Simulation summary

Compound  Case  Method  Remark  log10 of the Cu(111)/SiOCH uptake rate ratio at 150 °C  log10 of the Cu(111)/SiOCH uptake rate ratio at 250 °C  log10 of the Cu(111)/SiOCH uptake rate ratio at 350 °C
bare Cu(111) versus methylated amorphous SiO2 (a model of SiOCH), with 2.8 Si-CH3 and 1.4 OH per nm²  initial uptake of (2,4-dimethylpentadienyl)(ethylcyclopentadienyl)ruthenium after the inhibitor bis(dimethylamino)dimethylsilane (100 Pa; a full layer wherever it stays), precursor at 10 Pa  transition-state theory on r2SCAN+rVV10 (no better than guessing on published processes)  this method missed its lab check on sticking probabilities; first steps on ideal surfaces, not a film's selectivity; one patch of a glass that a learned potential made; the slab may have a lower form; this approach missed its lab check on selectivity; uptake on Cu(111) may be too high; uptake on SiOCH is rough  18.9  14.3  11.7